DFT results

DFT (r2SCAN) gives Zr2As2S (P-3m1, #164) a hole effective mass mh* harmonically averaged over directions of 0.463 m_e.
DFT-PBE gives hcp lanthanum (P6_3/mmc, #194) a DOS within ~0.2 eV of EF of 1.842 states/eV per atom.